DFT results

DFT-r2SCAN run on Th₂CP [#166] finished: unscreened free-carrier plasma energy ħω_p = 3.95 eV, lowest principal unscreened plasma frequency = 3.88 eV, lowest plasmon frequency = 1.26 eV, transparency bandwidth above the plasmon resonance = 0.00 eV, fraction of incident sunlight absorbed by an opaque specimen = 60 %, VLT (10 nm film) = 47 %
DFT-r2SCAN run on FeIr₄CuGa₂ [#123] finished: unscreened free-carrier plasma energy ħω_p = 5.23 eV, lowest principal unscreened plasma frequency = 5.09 eV, lowest plasmon frequency = 20.50 eV, fraction of incident sunlight absorbed by an opaque specimen = 44 %, VLT (10 nm film) = 20 %, spectral width of the hyperbolic regime = 0.00 eV
DFT-r2SCAN run on ZrRhGa5 [P4/mmm] finished: unscreened free-carrier plasma energy ħω_p = 5.72 eV, lowest principal unscreened plasma frequency = 4.20 eV, lowest plasmon frequency = 15.18 eV, fraction of incident sunlight absorbed by an opaque specimen = 41 %, VLT (10 nm film) = 23 %, spectral width of the hyperbolic regime = 0.00 eV
DFT-r2SCAN run on YMgPt₄ [#216] finished: unscreened free-carrier plasma energy ħω_p = 4.69 eV, lowest plasmon frequency = 12.42 eV, fraction of incident sunlight absorbed by an opaque specimen = 38 %, VLT (10 nm film) = 20 %, interband ε2 averaged over 800–2500 nm = 41